{"compound": "methylated amorphous SiO2 (a model of SiOCH), with 2.8 Si-CH3 and 1.4 OH per nm²", "system": "reaction Ru(chd)(CO)3 → Ru(chd)(CO)2* + CO (Ru(chd)(CO)3 = tricarbonyl(1,3-cyclohexadiene)ruthenium) at a full inhibitor layer of acetic acid (bound by AcOH + OH* → C2H3O2* + H2O; 0.7 per nm²), 1.45 nm² cell, gas at 10 Pa", "method": "transition-state theory on optB88-vdW//r2SCAN+rVV10", "remark": "not checked against measurements; an unconfirmed saddle; one patch of a glass that a learned potential made; the slab may have a lower form; with estimated vibrations", "Arrhenius parameter E_a for the rate constant from the adsorbed state at 250 °C [eV]": 1.44, "common logarithm of the forward reaction rate coefficient (per second, from the adsorbed state) at 250 °C": -0.1, "log10(k_rev/s⁻¹) at 250 °C": 11.2, "log10 of the reaction probability per surface collision at 250 °C": -11.9}